## SiOCH model surface of methylated a-SiO2 (2.8 Si-CH3/nm², 1.4 OH/nm²), H2 adsorbed on a full inhibitor layer of (diethylamino)trimethylsilane (bound by SiMe3(NEt2) + H* → SiC3H9* + C4H11N; 0.7 per nm²), 1.45 nm² supercell
rev-vdW-DF2//r2SCAN+rVV10 results
remark: r2SCAN+rVV10 missed its lab check on layers' densities and losses; one patch of a glass that a learned potential made; the slab may have a lower form
molecular adsorption energy, E(surface + molecule) − E(surface) − E(molecule): -0.08 eV